Computed values

Crystal	Symmetry	Case	Functional	Remark	Result
amorphous InGaZnO4	-	In atom (bonded to 5 O; to 6 O without the defect; 2.35 Å from the defect) at an O vacancy (charge 0; the missing O was bonded to 2 In, 1 Ga and 1 Zn; nearest metals In at 2.1 Å, Zn at 2.2 Å, In at 2.3 Å, Ga at 2.4 Å and Zn at 3.3 Å)	r2SCAN	such values missed their lab check, which had only other elements; a learned potential made the glass	quadrupole coupling C_Q of ¹¹⁵In 186 MHz; field-gradient asymmetry η 0.50
SiI4* → SiI3* + I* on the Si-terminated C54-TiSi2(111) surface	-	-	harmonic transition-state theory on r2SCAN+rVV10//rev-vdW-DF2	the same calculation in rev-vdW-DF2 missed its lab check on barriers; the saddle is mainly another motion than the bond's breaking	log10 of the forward rate constant in s⁻¹ (200 °C) 10.9; log10 of the forward rate constant in s⁻¹ (300 °C) 11.2; log10 of the forward rate constant in s⁻¹ (400 °C) 11.4; log10 of the backward rate constant in s⁻¹ (300 °C, per site at unit coverages) -0.2; log10 of the reaction probability per collision from the gas (300 °C) -0.2
added fluorine atom in amorphous Ta2N	-	in one cell, at the highest saddle of the easiest endless path, with nearby atoms Ta 2.03, Ta 2.08, Ta 2.27, N 2.31 Å away, without zero-point energy	RPBE on rescaled r2SCAN geometries	not checked against measurements; a cell of the glass isn't fully settled; for H in metallic glasses such barriers are mostly above the measured ones; a learned potential made the glass	activation energy of permeation (per atom, from F2 gas) -0.55 eV
freestanding (011)-oriented ZrO2 thin film 8 cation layers thick, cut from the ferroelectric orthorhombic Pca2_1 phase	-	top and bottom surfaces each with 3 NH replacing oxygen per 38 Å² cell, polar direction c	r2SCAN on r2SCAN+rVV10 geometries	not checked against measurements	energy of the crystal that it was cut from relative to the bulk monoclinic (P21/c) phase 50.0 meV per cation
B–O scission by H3PO4(aq) + H3O⁺(aq) in borosilicate glass modeled as the B(OH)2–OSi(OH)3 cluster	-	explicit solvation by 3 extra waters, 1 molar etchant in preassociated form, associative channel	ωB97M-V/C-PCM//B3LYP-D4	this method missed its lab check; in ωB97M-V/SMD it lies below a neighboring minimum, so is no barrier from that side	Gibbs energy of the second transition state relative to the separated reactants (H transfer, 25 °C) 61.3 kJ/mol; Gibbs energy of the third transition state relative to the separated reactants (B-O breaks, 25 °C) 54.7 kJ/mol
Cu2O(100) with bridging OH at an areal density of 5.6/nm², standing in for copper's native oxide	-	MoCl5 adsorbed on a full inhibitor layer of bis(dimethylamino)dimethylsilane (bound by SiMe2(NMe2)2 + H* → SiC4H12N* + C2H7N; 1.4 per nm²), less one molecule per cell,, 1.43 nm² surface unit cell	r2SCAN+rVV10	-	shortest distance from the molecule's Cl to the surface's H 2.27 Å; shortest distance from the molecule's Mo to the surface's O 2.18 Å; height of the precursor's Mo above the undisturbed layer's top heavy atom -1.1 Å; net Bader charge of the adsorbed molecule -0.98 e
AlRh	Pm-3m, No. 221	suspended (100)-oriented film, 3.13 nm in thickness,, conduction along [010] at 300 K, 21 layers of atoms, each face ending in aluminum	r2SCAN	not checked against measurements; magnetic here, unlike the bulk, perhaps spuriously	ballistic conductance per width (Fermi level shifted by -0.2 eV) 17.7 G₀/nm; ballistic conductance per width (Fermi level shifted by -0.1 eV) 19.3 G₀/nm; ballistic conductance per width (Fermi level shifted by +0.1 eV) 22.3 G₀/nm; ballistic conductance per width (Fermi level shifted by +0.2 eV) 24.6 G₀/nm
bixbyite In2O3	Ia-3, No. 206	oxygen self-interstitial (O_i), charge +1, spin 1/2, about C1 symmetry, nucleus: In with 5 O at 2.07 to 2.20 Å, 2.92 Å from the atom with the most spin	DD-PBE0 on HSE06 geometries	the isotropic part lacks core polarization	isotropic ¹¹⁵In hyperfine coupling a -3.79 MHz; axial ¹¹⁵In hyperfine coupling b (A∥ = a + 2b) 1.80 MHz
GaN	P63mc, No. 186	interstitial lithium atom at an I₂-type stacking fault on (0001), in the q = +1 charge state	r2SCAN	-	Bader charge of Li (on the lowest site in the fault) 0.84 e; distance from Li to its nearest atom (on the lowest site in the fault) 1.908 Å; Bader charge of Li (far from the fault) 0.85 e; distance from Li to its nearest atom (far from the fault) 1.942 Å
gaseous CH3CHCO	-	-	PBE0-D3(BJ)	-	dipole moment 1.89 D; HOMO energy -6.61 eV; calculated HOMO-LUMO gap 5.72 eV; zero-point energy 160.6 kJ/mol; standard entropy at 298 K 285 J/(mol K)
non-crystalline In-Zn oxide of metal composition In:Zn = 1:1	-	O atom (bonded to 3 In and 1 Zn; 2.51 Å from the defect) at interstitial H (charge -1; as a hydroxyl; nearest metals In at 2.6 Å, In at 2.6 Å, Zn at 2.7 Å, In at 2.7 Å and In at 2.9 Å)	r2SCAN	such values missed their lab check; a learned potential made the glass; it may ionize in a larger cell; metals trap two of the electrons, and in HSE06 such forms are almost never as stable as charge +1	quadrupole coupling C_Q of ¹⁷O 2.58 MHz; field-gradient asymmetry η 0.77
dissociation of adsorbed Al(C2H5)3Cl into Al(C2H5)3* and Cl* on Al-terminated Al3Ta(110)	-	-	optB88-vdW//rev-vdW-DF2	this method puts whole depositions too far uphill	reaction energy (each species adsorbed separately) -0.12 eV
gas-phase dissociative ionization e⁻ + Rh(Me-amd)(CO) → Rh(Me-amd) + CO⁺ + 2 e⁻	-	Me-amd: N,N'-dimethylacetamidinato	ωB97M-V//ωB97X-D3(BJ)	not checked against measurements; a ground state's spin is unsure	thermochemical threshold energy at 0 K 16.37 eV
monoclinic HfO2	P21/c, No. 14	carbon at the oxygen position (CO), charge -2, at a 4-fold site of O, C1 symmetry, atom: the defect's C, with 4 Hf as neighbours	r2SCAN	-	on-site force constant (stiffest axis, with all other atoms held) 29.0 eV/Å²; on-site force constant (middle axis, with all other atoms held) 21.3 eV/Å²; on-site force constant (softest axis, with all other atoms held) 19.0 eV/Å²
Ag monomer on Pt(111)	-	-	transition-state theory on r2SCAN+rVV10	this method missed its lab check on barriers; the program warned about an electronic state; only a scale, as the barrier is under 3 kT	rate per path of hopping in the easiest direction (250 °C) 9.5e+10 s⁻¹; rate per path of hopping in the easiest direction (400 °C) 1.8e+11 s⁻¹
Ge(111), with one H on each top Ge atom, after replacing 0.8 H per nm² by I	-	reaction H(surface) + HI(g) → I(surface) + H2(g), 1.25 nm² cell	(RPA+rSE)@PBEsol//r2SCAN+rVV10	r2SCAN+rVV10 missed its lab check on metals	mean reaction energy (from zero up to this coverage) -1.11 eV
Al(acac) adsorbed on Ru(10-11)	-	acac: acetylacetonate	rev-vdW-DF2	this method missed its lab check	formation energy (against Al(s), CH4(g), H2O(g) and H2(g)) 1.35 eV
aqueous-phase B(OH)2-OH	-	bond at the dash intact, prior to any attack	ωB97M-V/SMD//B3LYP-D4	-	B-O Wiberg bond order (bond to the leaving group) 0.99; intrinsic atomic orbital charge on the central B 1.02 e; intrinsic atomic orbital charge on the leaving O -0.76 e; HOMO energy -11.843 eV; LUMO energy (may be a diffuse state) 0.612 eV
perovskite phase of SrTiO3	-	(110) film clamped to the lattice of LaNiO3, space group Imm2, pseudocubic axes a ≤ b	PBEsol	not checked against measurements; functionals disagree on whether it's polar; the cell is polar, so this may be a frozen ferroelectric's response; omits the quantum motion that keeps real SrTiO3 non-polar	ionic polarization from formal charges 7.4 μC/cm²
gaseous SiF3(OiPr)	-	name: trifluoro(isopropoxy)silane	ωB97M-V without VV10//ωB97X-D3(BJ)	-	dipole moment 2.82 D
the gas-phase reaction CH3CH(CH3)NCCH2 → CH3CHCH2 + CH2CNH	-	-	transition-state theory on PBE0-D3(BJ)//ωB97M-V with Lindemann falloff	the same calculation in ωB97M-V missed its lab check on main-group rates	log10 of the rate constant in s⁻¹ (300 °C, in 100 Pa of N2) -9.6
interstitial F in a stack of orthorhombic Hf0.5Zr0.5O2 between W(001) electrodes	-	1.9 Å from the electrode's outer plane at interface 1, 7.5×10¹³ per cm²	PBEsol	one site in one model	number of Bader electrons that the electrode gains from the defect -0.45; Bader charge of the F atom -0.80 e
gas-phase reaction between SiH2I2 and SiCl2 yielding the insertion product SiH2ISiCl2I	-	-	ωB97X-D3(BJ)	-	activation entropy at 298 K and 1 bar (from separated reactants, singlet path) -171.1 J/(mol K); zero-point contribution to the activation enthalpy (from separated reactants, singlet path) 2.9 kJ/mol
clean GaAs(110) surface	-	Cl atom (in ClMoO2; bonded to Mo) of the adsorbed product of the step MoO2Cl2 → MoO2Cl* + Cl*, surface coverage 0.74 nm⁻²	r2SCAN on r2SCAN+rVV10 geometries	the product may have lower forms	Bader charge of Cl (ground state) -0.45 e
wz-GaN with a cation-site Lu concentration of 16.7%	-	(0001) film, -2% biaxial strain, one Ga40Lu8N48 SQS	r2SCAN	not checked against measurements	longitudinal sound speed along c at open circuit 6.92 km/s
the aqueous conversion of [Zr(NO2)(OH)3(H2O)2] (distorted octahedral, singlet, ligand bound by 1 O) to [Zr(NO2)(OH)3(H2O)] (octahedral, singlet, ligand bound by 2 O)	-	balanced by liquid water; ligand, in any protonation state: nitrite	r2SCAN-D4/SMD//B3LYP-D4 with no outer waters	not checked against measurements	standard Gibbs energy change at 25 °C 1.9 kJ/mol
clean RuAl(110) surface	-	Cl atom (in AlCl2; bonded to Al, and to Ru of the surface) of reacted AlCl3 (split into AlCl2 (on Ru) and Cl (on Al and Ru)), surface coverage 1.00 nm⁻²	RPBE ΔSCF on r2SCAN+rVV10 geometries	its lab check passed, but had no case like this; other products may be lower	core-level Cl 2p3/2 binding energy (from the Fermi level, calibrated to one measured line) 198.72 eV
the gas-phase dissociative electron attachment e⁻ + BH2(AsH3) → BH(AsH3) + H⁻	-	-	PBE0-D3(BJ)//ωB97X-D3(BJ)	not checked against measurements; a ground state's spin is unsure; a species has a lower, rearranged form; the neutral has a lower form	thermochemical threshold energy at 0 K 3.55 eV
freestanding (011)-oriented Hf0.5Zr0.5O2 thin film 8 cation layers thick, cut from the ferroelectric orthorhombic Pca2_1 phase	-	polarization along the c axis, alternating Hf/Zr layers, coverage of 1 NH3 per 37 Å² on each surface	one-shot HSE06 on r2SCAN+rVV10 orbitals and geometries	not checked against measurements; includes the effect of the field from its faces' net charge; it may have no barrier to the lower form; only metastable	excess energy per surface area (mean of both faces, relative to the crystal and free NH3 at 0 K) 1.138 J/m²; energy relative to the bulk monoclinic (P21/c) phase and free NH3 at 0 K 399.0 meV per cation
amorphous In-Ga-Zn oxide (In:Ga:Zn = 1:1:2)	-	O atom (neighbours Ga at 1.86 Å (which has 4 O), Zn at 2.02 Å (4 O), Zn at 2.10 Å (4 O), In at 2.34 Å (5 O); 2.66 Å from the defect) at interstitial H (charge -1; as H on metal; nearest metals Ga at 1.7 Å, In at 1.9 Å, Zn at 2.7 Å, In at 3.1 Å and Zn at 3.2 Å)	LAK ΔSCF on r2SCAN geometries	not checked against measurements; a learned potential made the glass; usually not the lowest form at this charge; without the cell's charged background, about 0.2 eV higher per unit of positive charge	core-level O 1s binding-energy shift (relative to its element's mean in the defect-free film) 0.45 eV
Li + Os system (two neutral atoms in free space)	-	head-on approach along the lowest potential curve found, at the stated c.m. energy	scalar-relativistic Hartree-Fock	not checked against measurements; lacks spin-orbit coupling, which matters here	distance of closest approach (at 1 eV) 1.881 Å; distance of closest approach (at 3 eV) 1.609 Å; distance of closest approach (at 10 eV) 1.273 Å; distance of closest approach (at 30 eV) 1.002 Å; distance of closest approach (at 100 eV) 0.745 Å
hydrogenated amorphous silicon carbonitride (SiCN:H) with 21% H (modelled as Si46N32C26H28)	-	one Xe atom, at one cell's bottleneck, in a ring of 6 Si, 3 C and 3 N atoms, centred 1 Å from the nearest atom of the undisturbed glass, closest contact Xe to H 2.07 Å	r2SCAN+rVV10	not checked against measurements; the glass is a bond-switching model	barrier to permeation (highest point of the easiest path through the glass, relative to the free gas) 7.48 eV; barrier to diffusion (highest point of the easiest path through the glass, relative to the lowest site) 7.18 eV; zero-point correction to the barrier to permeation 0.02 eV